DFT results

In8Te4Se3S (space group P3m1, No. 156) by PET-OMat-S+D3(BJ) (machine-learned potential) (remark: without LO-TO splitting) -> maximum zone-center phonon frequency (no LO-TO splitting) 231 1/cm